First-principles data

With r2SCAN+rVV10 with HSE06 band edges, we obtain for cubic ZrO2(110) grown on GeS(001) a band offset VBM(ZrO2) − VBM(GeS) of -2.38 eV and a band offset CBM(ZrO2) − CBM(GeS) of 0.931 eV. With r2SCAN+rVV10, we obtain for a film of Ba2PCl(0001) on BaMg2Sb2(0001), fit 2 a work of separation of 0.512 J m-2, a minimum interfacial distance of 2.37 Å and an interface dipole barrier of -0.0260 eV.